Computed values

| Compound | Symmetry | Case | Functional | Remark | Energy of formation [eV/atom] |
|---|---|---|---|---|---|
| tetragonal Al1 In1 | No. 123 | - | SCAN | doubtful: it includes the strain energy of another functional's geometry | 0.13 |
| CsTlP2S6 | Imm2 | - | GGA-PBEsol | - | -0.52 |
| monoclinic Hf1 Se2 Te2 Zr1 | No. 6 | 2D form, layer number N = 1 | LDA | doubtful: it includes the strain energy of another functional's geometry | -1.05 |
| Rh1 Ta1 Te4 | - | 2D form | GGA-PBE | - | -0.40 |